DFT results

[r2SCAN + spin-orbit coupling] BaScF5 in C2/c, holes (remark: The holes are so heavy that they may hop rather than move in bands, which the calculation assumes): Seebeck coefficient at 600 K and a carrier concentration of 1e+18 cm⁻³ = 885 uV/K, Seebeck coefficient at 600 K and a carrier concentration of 1e+19 cm⁻³ = 686 uV/K, Seebeck coefficient at 600 K and a carrier concentration of 1e+20 cm⁻³ = 488 uV/K, Seebeck coefficient at 600 K and a carrier concentration of 1e+21 cm⁻³ = 291 uV/K
[HSE06 + spin-orbit coupling] pyrochlore Y2Ti2O7, p-type carriers: Seebeck coefficient at 600 K and a carrier concentration of 1e+18 cm⁻³ = 777 uV/K, Seebeck coefficient at 600 K and a carrier concentration of 1e+19 cm⁻³ = 578 uV/K, Seebeck coefficient at 600 K and a carrier concentration of 1e+20 cm⁻³ = 381 uV/K, Seebeck coefficient at 600 K and a carrier concentration of 1e+21 cm⁻³ = 186 uV/K